First-principles data

W(110) (clean surface), surface W atom (bonded to H and 10 W, and to C of the adsorbate; level with the adsorbate-free surface's top heavy atom; one of 2 alike) beside reacted EtI (split into C2H5 (on W) and I (on W)), adsorption density 0.88 nm⁻² / PBEsol ΔSCF on r2SCAN+rVV10 geometries (remark: its lab check passed, but had no case like this; other products may be lower) / binding energy E_b of the tungsten 4f7/2 level with respect to the Fermi energy after calibration to one experimental line: 31.22 eV / W 4f7/2 chemical shift referenced to the substrate's own W 4f7/2 line: -0.17 eV